| Formula | Symmetry | System | Theory | Remark | Result |
|---|---|---|---|---|---|
| CaRuN | P42/mmc | - | PBEsol | - | calculated bandgap 0.00 eV |
| SnPt3S8 | P-3m1 | - | rVV10 | - | compression modulus 49 GPa |
| NiS2 (nickel disulfide) | Pnnm | on the lattice of NiSe2 | r²SCAN+rVV10 | - | density of states N(E) averaged over approximately EF ± 0.2 eV 0.883 states/eV per atom |
| CdHg4S3Te2 | Cm | - | PBEsol | - | Debye temperature from elastic constants 155.1 K |
| Sr4HfPbO8 | P2/m | - | CAM-B3LYP | - | calculated bandgap 6.40 eV |
| Mn2Bi | P4/nmm | - | AM05 | not the ground state | density of states N(E) averaged over approximately EF ± 0.2 eV 1.131 states/eV per atom; spin polarisation near the Fermi level -19.74 %; max. atomic spin moment ms 3.015 μB |
| ordered W0.5Mo0.5Rh | P4/mmm | - | PBEsol | - | mean atomic volume 14.4 Å³/atom |
| Mg2SbN | R-3m | - | LDA | - | compression modulus 82 GPa |